At the rev-vdW-DF2//r2SCAN+rVV10 level, the reaction Si-H* + HfI4 → Si-HfI3* + HI (ligand exchange on a hydrogen-ended surface) on dimerized Si(100)-(2×1), θ(H) = 1 ML, one H on every dimer atom (1.18 nm² surface cell) (remark: not checked against measurements) shows an Ea from the adsorbed state of 1.64 eV, a relative energy of the transition state (zero = separated reactants) of 1.18 eV, an Ea,rev (from adsorbed products) of 0.30 eV and an effective energy barrier including the desorption step (largest climb from any state to any later state) of 1.64 eV.
According to rev-vdW-DF2//r2SCAN+rVV10, the etch step (*O)3SiH + HF(g) → (*O)2SiHF + *OH (HF breaking the Si-O back bond) on α-cristobalite SiO2(101) with 4.9 Si-H per nm² (1.63 nm² surface cell) (remark: r2SCAN+rVV10 missed its lab check on barriers) has an Ea (from the adsorbed state) of 1.07 eV, a transition state energy ETS referenced to the free reactants of 0.78 eV and a ΔE‡_rev of 0.63 eV.